First-principles data

Compound; Case; Theory; Remark; Result
amorphous In-Ga-Zn oxide (In:Ga:Zn = 3:1:1); "In atom (with a share of the trapped electrons; neighbours O at 2.21, 2.23, 2.29 and 2.42 Å; nearest metal In at 3.22 Å; 1.77 Å from the defect) at an O vacancy (charge 0; the missing O was bonded to 4 In; nearest metals In at 1.8 Å, In at 2.1 Å, In at 2.4 Å, In at 2.6 Å and In at 3.8 Å)"; HSE06 on r2SCAN geometries; "such values missed their lab check, which had only other elements; a learned potential made the glass"; "¹¹⁵In quadrupole coupling C_Q (eQV_zz/h) 244 MHz; quadrupolar asymmetry parameter ηQ 0.27"
SiMe3(OH) adsorbed on bare monoclinic ZrO2(-111); adsorbed as the whole molecule, 0.75 per square nanometre; ωB97M-V//r2SCAN+rVV10; "not checked against measurements; at best metastable, as a reacted form is lower in r2SCAN+rVV10"; ΔE_ads (negative means binding) -1.78 eV